Crystal & Case & Functional & Remark & Intrinsic-atomic-orbital (IAO) charge of O (ground state) [e] \\
\hline
a-Al2O3/a-SiO2 stack & O atom (bonded to 2 Si at 1.61 to 1.62 Å with an angle of 124°; 5.2 Å from the defect's centre; 2.7 Å into the amorphous SiO2 from the interface) at an O vacancy (charge 0; 0.5 Å into the amorphous Al2O3 from the interface) in a stack & HSE & one small model of the interface & -0.92 \\